Calculated properties

With r2SCAN, we obtain for ThAl4C4 [P2/m, no. 10] a crystal density of 5.00 g/cm³, a ΔE vs. competing phases of 180 meV per atom and a crystal binding energy relative to isolated atoms of 5.80 eV atom⁻¹.